{"compound": "CoCuBe2", "space_group": "P4/mmm", "method": "r2SCAN meta-GGA", "atomic volume [Å3/atom]": 9.0}